First-principles data

gold at the coincidence-lattice interface of copper (111) with the oxygen-terminated (0001) face of α-quartz SiO<sub>2</sub> (solute on the most compressed Cu site, one per 0.66 nm², 4:1 cell match, 0° rotation, SiO<sub>2</sub> strain 2.8% and 2.8%) was studied in r2SCAN meta-GGA (remark: not checked against measurements; an idealized interface, with no sites tried inside the SiO2), where its solute segregation energy, referenced to a substitutional site in bulk Cu (negative values favour segregation) equals 0.14 eV. the reaction HCOOH* → CHOH* + O* on Ru(10-15) precovered with 0.6 cymene per nm² (1.69 nm² cell, cymene: p-cymene) was studied in RPBE//rev-vdW-DF2 (remark: an adsorbed state may be short-lived; the barrier may be far too high, as the path may not begin at the reactant's lowest pose; the search may have missed a lower arrangement of the layer), where its E<sub>a</sub> from the adsorbed reactant equals 0.81 eV. Within rev-vdW-DF2, the band of the Mo-O stretch of O bonded to Mo (the higher in wavenumber of 2 such; one mode per cell) at the reacting site after the step O-H* + O-MoO2Cl* → (O)2MoO2* + HCl (earlier: MoO2Cl2 binds at O-H and loses Cl as HCl) on amorphous InGaZnO<sub>4</sub> slab bearing 6.9 OH per square nanometer of surface (cell area 1.2 nm²) (remark: such values missed their lab check in r2SCAN+rVV10; one small patch, and a learned potential made the glass; the product may have lower forms) is found to have a harmonic vibrational frequency of 975 cm-1. Within HSE06-D3(BJ)//r²SCAN+rVV10, the etch step (*O)SiF3 + HCl(g) + NH3(g) → *OH + NH3(g) + SiClF3(g) (HCl breaking the last Si-O back bond, with NH3 as the proton's relay; once the site has reacted with 2 HF) on hydroxylated α-cristobalite SiO<sub>2</sub>(101) (4.9 OH/nm², single silanols) (1.63 nm² surface cell) (remark: not checked against measurements) is found to have a reaction energy from separated reactants to separated products of 0.56 eV, an E(separated products) − E(separated reactants) at the best site found of 0.38 eV and a relative energy of the adsorbed product state (separated reactants = 0) of -0.57 eV. Within ωB97X-D3(BJ), the gas-phase formation of SiF<sub>4</sub> and CH<sub>4</sub> from SiF<sub>3</sub>CH<sub>3</sub> and HF by protonolysis is found to have a Δ<sub>r</sub>S(298 K, 1 bar) of -18.3 J/(mol K) and a ΣZPE(products) − ΣZPE(reactants) of 4.4 kJ mol⁻¹. Os migration by the vacancy mechanism in NbAl3 [I4/mmm] (on Al's site, paired with a vacancy of Al) was studied in r2SCAN meta-GGA, where its Bader charge on Os in the most stable configuration equals -3.17 e, its Os magnetic moment in the lowest-energy configuration equals 0 μ_B, its ΔV<sub>rel</sub> (ground state) equals -2.6 Å³, its d<sub>min</sub>(Os-Nb) in the lowest-energy configuration equals 2.62 Å and its d<sub>min</sub>(Os-Al) in the lowest-energy configuration equals 2.65 Å. the Br-loss step SiH<sub>2</sub>Br* → SiH<sub>2</sub>* + Br* on the ScSi(010) slab (Sc/Si-terminated, bulk cell edges c < a < b) was studied in optB88-vdW//rev-vdW-DF2 (remark: the same calculation in rev-vdW-DF2 missed its lab check; a bond is so stretched that an adsorbate may be little more than its pieces; no saddle was found on the path), where its E<sub>a</sub> along the proposed path (from the adsorbed reactant) equals 0.00 eV. The Si-Si pair (Si<sub>Hf</sub>–Si<sub>Hf</sub>) in HfZrO<sub>4</sub> (HZO) [Pc, #7] (polar orthorhombic phase, Hf and Zr in alternate (001) planes, charge +1, spin 1/2, about C1 symmetry, nucleus: Zr with 7 O at 2.09 to 2.29 Å, 3.7 Å from the atom with the most spin) was studied in DD-PBE0 on HSE06 geometries (remark: a lower, rearranged state exists; the isotropic part lacks core polarization), where its b(⁹¹Zr) (axial hf coupling, A∥ = a + 2b) equals -0.33 MHz. Within HSE06 hybrid DFT, Pd on Ti's site in tetragonal SrTiO3 [I4/mcm] (net spin 0 μB at charge 0 and 1 μB at charge -1) (remark: the carrier changes its orbital on the way; depends on the cell's size; may include a distortion of the host itself; such barriers missed their lab check, and real ones can be far lower) is found to have a Marcus barrier height for electron trapping at the defect with charge 0 of 0.00 eV, a classical hole capture barrier at charge -1 from the configuration coordinate diagram of 0.26 eV and an activation barrier for capture of a hole at charge -1, Marcus model of 0.21 eV. A Zn atom (bonded to 4 O at 1.89 to 2.11 Å) (the 3rd highest in coupling of 3 such) in a-GaZnO (Ga:Zn = 1:5) (defect-free, melt-quenched sample 3) was studied in r²SCAN with semicore states (remark: such values missed their lab check; a learned potential made the glass), where its ⁶⁷Zn quadrupole coupling constant (C_Q) equals -29.4 MHz. an isolated Ta adatom on Pt(111) under 1.5% biaxial tensile strain was studied in r²SCAN+rVV10 (remark: not checked against measurements; the slab's magnetism may be an artefact), where its surface migration energy by the hopping mechanism, easiest direction equals 0.364 eV. A C atom (in C4H10N; bonded to 2 H, N and C; one of 2 alike) of the adsorbed product of the step SiH2(NEt2)2 → SiH2(NEt2)* + NEt2* on bare, unpassivated (-111) surface of the monoclinic polymorph of HfO<sub>2</sub> (coverage = 0.76/nm2) was studied in HSE06 ΔSCF on r²SCAN+rVV10 geometries (remark: its lab check passed, but had no case like this; the product may have lower forms), where its C 1s BE (vs. E<sub>vac</sub> of the adsorbate-free surface, one-point calibration to experiment) equals 289.84 eV. Within r2SCAN meta-GGA, B on Si's site next to a vacancy of Si in zinc-blende SiGe [F-43m] (an ordered alloy, net spin 1 μB at charge -2 and 0 μB at charge -3) (remark: the spin is unsure; the same atoms are lower as another defect; the pair isn't bound at some charges; one charge would lose its carrier to a band; other motions may carry the capture; such barriers missed their lab check, and real ones can be far lower) is found to have an activation barrier for capture of a hole at charge -3, Marcus model of 1.22 eV. An In atom (bonded to 5 O; 3.51 Å from the defect) at an O vacancy holding one H (charge +1; as H on metal; the missing O was bonded to 3 Ga; nearest metals Ga at 1.7 Å, Ga at 2.0 Å, Ga at 2.3 Å, Ga at 3.3 Å and In at 3.5 Å) in a-InGaO (In:Ga = 1:1) was studied in r2SCAN meta-GGA (remark: such values missed their lab check, which had only other elements; a learned potential made the glass), where its ¹¹⁵In quadrupole coupling C_Q (eQV_zz/h) equals 287 MHz and its asymmetry parameter η of the electric field gradient tensor equals 0.61. A Ga atom (bonded to 4 O; 3.96 Å from the defect) at interstitial H (charge -1; as H on metal; nearest metals Ga at 1.6 Å, In at 2.0 Å, In at 3.3 Å, Ga at 3.4 Å and Ga at 3.5 Å) in a-InGaO (In:Ga = 1:5) was studied in LAK on r²SCAN geometries (remark: such values missed their lab check; a learned potential made the glass; usually not the lowest form at this charge), where its ⁷¹Ga C_Q equals 28.0 MHz. Within r2SCAN meta-GGA, an In atom (bonded to 5 O; 2.14 Å from the defect) at an O vacancy (charge +2; the missing O was bonded to 2 In, 1 Ga and 1 Zn; nearest metals In at 2.1 Å, Ga at 2.4 Å, In at 2.7 Å, Zn at 2.7 Å and In at 3.5 Å) in amorphous 2:1:1 indium-gallium-zinc oxide (remark: not checked against measurements; a learned potential made the glass; without the cell's charged background, about 0.2 eV higher per unit of positive charge; with the core hole its sign may differ) is found to have an In 1s XPS binding energy shift (initial-state approximation) referenced to the mean of all In sites in the defect-free film of 0.34 eV and an initial-state chemical shift of the In 1s XPS binding energy from the same atom's defect-free value of 0.24 eV. Y migration by the vacancy mechanism in Rh [Fm-3m] (on Rh's site, paired with a vacancy of Rh) was studied in r2SCAN meta-GGA, where its q<sub>Bader</sub>(Y) at the transition state equals 1.62 e, its local magnetic moment on Y in the transition state equals 0 μ_B, its V<sub>rel</sub> (saddle point) equals 7.4 Å³ and its nearest yttrium-rhodium distance at the transition state equals 2.67 Å. An In atom (bonded to 5 O; 3.47 Å from the defect) at interstitial H (charge -1; as H on metal; nearest metals In at 1.8 Å, In at 3.1 Å, In at 3.4 Å, In at 3.5 Å and In at 3.5 Å) in amorphous In-Ga-Zn oxide (In:Ga:Zn = 4:1:1) was studied in r2SCAN meta-GGA (remark: such values missed their lab check, which had only other elements; a learned potential made the glass; usually not the lowest form at this charge), where its ¹¹⁵In quadrupole coupling C_Q (eQV_zz/h) equals 268 MHz and its asymmetry parameter η of the electric field gradient tensor equals 0.16. Within r²SCAN molecular dynamics, the recoil ejection of TiO4 from the surface of bare TiN(100) + 8.4 O/nm² (outward normal recoil on the TiO<sub>4</sub> moiety as a whole, bridging ligands shared with neighbours included, surface coordination 1 Ti-N/4 O-Ti, Ti 0.25 Å down from the highest atom, 0.71 nm² surface cell, 0 K) (remark: not checked against measurements; the threshold for a recoil of one of its atoms alone could be quite different) is found to have a recoil energy threshold of 28.9 eV and a threshold recoil energy divided by the unrelaxed removal energy of 1.30. Within binary-encounter-Bethe (BEB) theory on G0W0 levels//ωB97X-D3(BJ), gaseous CrI3 (name: chromium triiodide) (remark: not checked against measurements) is found to have an ionization rate constant K<sub>iz</sub> for Maxwellian electrons at T<sub>e</sub> = 2 eV of 1e-15 m³/s, an ionization rate constant K<sub>iz</sub> for Maxwellian electrons at T<sub>e</sub> = 3 eV of 7.4e-15 m³/s, an ionization rate constant K<sub>iz</sub> for Maxwellian electrons at T<sub>e</sub> = 5 eV of 4.1e-14 m³/s and an ionization rate constant K<sub>iz</sub> for Maxwellian electrons at T<sub>e</sub> = 10 eV of 1.8e-13 m³/s. a near-interface O vacancy in polar-face SiO<sub>2</sub>/4H-SiC interface model 3 (0.7 Å into the amorphous SiO2 from interface 1, the Si face, (0001), of 4H-SiC against SiO2, total charge 0, reaction: among the atoms of Si-Si + H2, a step that breaks H-H and forms Si-H and Si-H) was studied in HSE06 hybrid DFT (remark: one path at one site in one model; a more direct path may be much lower; not checked against measurements), where its forward barrier height equals 1.25 eV and its back-reaction barrier, E<sub>b</sub>,rev equals 3.28 eV. Be on Si's site next to interstitial F in 4H-SiC [P63mc] (4H polytype, charge 0, Cs symmetry, local vibrational mode: the only one) was studied in r2SCAN meta-GGA (remark: may lie within the host's longitudinal optical band), where its harmonic frequency equals 1006 cm-1. Within TASK on r²SCAN+rVV10 geometries, a wurtzite AlN(0001) film sandwiched between two Pt(111) electrodes under short-circuit boundary conditions (8 cation planes thick, fcc Pt strained to fit the film, abrupt single-domain model, with 1/3 N removed for each outermost cation at its top interface, polarized toward the top interface) (remark: not checked against measurements; an electrode reconstructed) is found to have an out-of-plane electric field E<sub>z</sub> inside the film (negative if antiparallel to P) of -13.4 MV/cm. an added Ga atom in a-La<sub>2</sub>Si<sub>2</sub>O<sub>7</sub> (in charge state +1, E<sub>F</sub> = (E<sub>VBM</sub> + E<sub>CBM</sub>)/2, averaged over the most favourable site per cell) was studied in HSE06 on r²SCAN geometries (remark: not checked against measurements; a learned potential made the glass), where its incorporation energy relative to an isolated Ga atom equals -2.18 eV.